Calculated properties

1. unsupported (101) thin film of polar orthorhombic HfO2 (space group Pmn21) with a thickness of 2 metal-atom layers, Miller indices based on a 3.4 × 5.1 × 3.8 Å unit cell, unpassivated, surfaces named according to the polarization before relaxation: PBEsol on r2SCAN+rVV10 geometries (remark: not checked against measurements) energy of the crystal that it was cut from relative to the bulk monoclinic (P21/c) phase 115.1 meV per cation
2. vacuum-separated ZrO2 (101) slab containing 8 cation planes and constructed from the non-centrosymmetric orthorhombic structure (space group Pca2_1), polar c axis, F⁻ adsorption on the positive face and F-for-O substitution on the negative face, 2 of each per 37 Å² surface cell: PBEsol on r2SCAN+rVV10 geometries (remark: not checked against measurements) energy of the crystal that it was cut from relative to the bulk monoclinic (P21/c) phase 52.3 meV per cation, vacuum level at the polarization's positive face minus that at its negative face 1.67 eV